Computed values

r2SCAN run on Y6Co2In (space group Immm) finished: largest local moment = 1.23 Bohr magnetons, magnetisation μ0M = 0.02 T, magnitude of the spin polarisation P at the Fermi energy = 0.0 %, ferromagnetic stabilization energy relative to the lowest competing magnetic order = 5 meV per magnetic atom